gas-phase EI fragmentation pathway Y(OH)₃ + e⁻ → [Y(OH)₂]⁺ + OH + 2e⁻ | B2GP-PLYP-D3(BJ)//ωB97X-D3(BJ) (remark: not checked against measurements) | thermodynamic threshold energy at 0 K: 10.96 eV
magnesium-doped Hf₀.₅Zr₀.₅O₂, monoclinic P21/c polymorph, 6.25% cation-site substitution, 3.12% of O sites vacant as compensation, lattice-matched to the polar phase's (111) plane under 0% biaxial strain, own minimum-energy orientation, cation disorder from a single Hf₁₅Zr₁₅Mg₂O₆₂ SQS | r2SCAN+rVV10 (remark: the monoclinic phase is strongly distorted) | density (ρ): 7.607 g/cc | effective polar phonon frequency: 258 cm^-1
amorphous HfO2 with 6.7 OH per nm², reaction O-H* + HfCl4 → O-HfCl3* + HCl at a full inhibitor layer of trimethoxy(propyl)silane (bound by Si(nPr)(OMe)3 + H* → SiC5H13O2* + CH4O; 2.5 per nm²), less one molecule per cell,, 1.19 nm² cell | HSE06-D3(BJ)//r2SCAN+rVV10 (remark: not checked against measurements; one patch of a glass that a learned potential made) | apparent barrier (transition state vs. separated reactants): -1.24 eV | activation barrier from the adsorbed state: 0.72 eV | transition-state destabilization by the inhibitor (positive if raised), inhibited minus uninhibited surface at their respective best sites: 0.52 eV | energy change of reaction from isolated reactants to adsorbed products: -1.63 eV | ΔEr for non-interacting reactants going to non-interacting products: -1.21 eV
hcp Ru(0001) / 3 atomic planes of Ta-terminated rock-salt TaN(111) / CsCl-type RuAl(110) junction, bottom-up layer order, 21:16:11 surface meshes in the common cell, largest strain 2.7%, in-plane misorientation of close-packed rows 11° between layers 1 and 2 and 11° between layers 2 and 3 | PBEsol + Landauer transport (remark: the same calculation in r2SCAN missed its lab check on sharp joins of pure metals; an idealized interface) | resistance-area product: 1.81 fΩ m² | ⟨R⟩ for electrons impinging from the bottom Ru lead: 75.7 % | R̄ (incident from the upper RuAl): 70.5 % | Landauer conductance per unit cross-sectional area: 0.4034 ×10¹⁵ S/m²
a regular As-As bond with added F near the interface of Al2O3 on As-terminated In0.5Ga0.5As(001), 1.2 Å into the In0.5Ga0.5As from interface 1, the upper As-terminated (001) face of In0.5Ga0.5As against Al2O3 | r²SCAN (remark: one site in one model; the passivant doesn't stay bonded at the defect; includes a wider rearrangement of the stack; not checked against measurements) | binding energy (positive if bound) relative to interstitial F 8.6 Å into the In0.5Ga0.5As (Fermi level at the VBM of In0.5Ga0.5As): 2.17 eV | binding energy (positive if bound) relative to interstitial F 8.6 Å into the In0.5Ga0.5As (Fermi level at mid-gap of In0.5Ga0.5As): 2.17 eV | binding energy (positive if bound) relative to interstitial F 8.6 Å into the In0.5Ga0.5As (Fermi level at the CBM of In0.5Ga0.5As): 2.17 eV
gaseous SeH(vinyl)⁻, doublet, anion of: hydrido(vinyl)selenium | ωB97X-D3(BJ) (remark: the ion is at best metastable) | ZPE correction: 1.209 eV | lowest harmonic frequency: 66 cm^-1 | highest vibrational frequency in the harmonic approximation: 3108 cm^-1
Si₂₂C₂₂O₃₃H₆₆ model of organosilicate glass (SiCOH) with a methyl-to-silicon ratio of 1, one CO molecule, one amorphous cell, at the diffusion path's bottleneck, nearest atom 1.5 Å from its center in the gas-free matrix, minimum penetrant–matrix distance O–H 2.38 Å | transition-state theory on r2SCAN+rVV10 (remark: not checked against measurements; the glass is a bond-switching model; uncertain by an order of magnitude or more; a real film may be far more permeable) | log10 permeability coefficient (mol m⁻¹ s⁻¹ Pa⁻¹) for that cell at 25 °C, dilute gas: -22.5 | log10 permeability coefficient (mol m⁻¹ s⁻¹ Pa⁻¹) for that cell at 200 °C, dilute gas: -19.7 | log10 permeability coefficient (mol m⁻¹ s⁻¹ Pa⁻¹) for that cell at 400 °C, dilute gas: -18.2
the aqueous conversion of [Ti(C3H6NO2)(OH)3(H2O)] (distorted octahedral, singlet, ligand bound by 1 amine N and 1 carboxyl O) to [Ti(C3H6NO2)(OH)3] (trigonal bipyramidal, singlet, ligand bound by 1 amine N and 1 carboxyl O), balanced by liquid water; ligand, in any protonation state: L-alaninate | LC-ωPBE-D3(BJ)/SMD//B3LYP-D4 with no outer waters (remark: not checked against measurements) | standard-state Gibbs free energy change (25 °C): 1.8 kJ mol⁻¹
silicon (Si) (Fd3̄m), ordered alloy with antimony at a site fraction x = 1/16 on the silicon sublattice, neutral Si₁₅Sb supercell, space group F4̄3m, (111)[112̄] shear, all other stress components relaxed | RPBE | τ_true at shear strain γ = 42%: 6.46 GPa | τ_true at shear strain γ = 45.5%: 6.17 GPa
Cl on the Si site at the (112)[11̄0] symmetric tilt grain boundary in C11b MoSi₂, replacing silicon 2.8 Å from the grain-boundary plane, one solute atom for every 0.82 nm² | r²SCAN (remark: not checked against measurements) | energy change on moving the solute from a substitutional site in bulk MoSi₂ to the segregation site: -0.77 eV
otherwise H-covered Si(001)-2×1, with its top three layers of Ge, reaction Cl* + H* → HCl(g) (recombinative desorption) with one atom from each of two neighbouring top atoms that aren't dimerised (GeH-Cl and GeH-H), slab model with a 2.36 nm² lateral cell | transition-state theory on HSE06-D3(BJ)//r2SCAN+rVV10 with a ωB97M-V cluster correction (remark: r2SCAN+rVV10 missed its lab check on barriers; a lower path may exist) | common logarithm of the reaction rate constant over the barrier (s⁻¹) at T = 400 °C: -2.9 | common logarithm of the reaction rate constant over the barrier (s⁻¹) at T = 600 °C: 0.8 | common logarithm of the reaction rate constant over the barrier (s⁻¹) at T = 800 °C: 3.2 | common logarithm of the reaction rate constant over the barrier (s⁻¹) at T = 1000 °C: 4.8
fluorinated α-Al₂O₃(0001) with 10.2 F/nm², reaction Al(py)* + 3 F* → Al vacancy + AlF3(py)(g) (py = pyridine) at a top Al atom (originally bonded to 3 F and 3 O), surface: rebuilt, cell area: 1.37 nm² | rev-vdW-DF2//r2SCAN+rVV10 (remark: not checked against measurements; a state may be metastable; the starting site has a lower form; the surface has many rebuilt forms, and lower ones may exist) | desorption energy (E_des) of the etch product: 4.46 eV